DFT results

Cd substituting for Al in Cr4GaAlC2 in P-6m2 (1 in 4) was studied in revPBE, where its density of states within about 0.4 eV of the Fermi level equals 0.858 states/eV per atom.
A C substitutional on B in AlB2-type MoB₂ (site fraction 1/16) was studied in LDA, where its density of states within about 0.4 eV of the Fermi level equals 0.469 states/eV per atom.
Within PBE, ZrNbCN in R3m is found to have a density of states within about 0.4 eV of the Fermi level of 0.328 states/eV per atom.
Within r2SCAN, D03 CrFe₃ (remark: doubtful) is found to have a density of states within about 0.4 eV of the Fermi level of 0.824 states/eV per atom, a spin polarisation near the Fermi level of 10.39 % and a largest spin moment on one atom of 2.652 μB.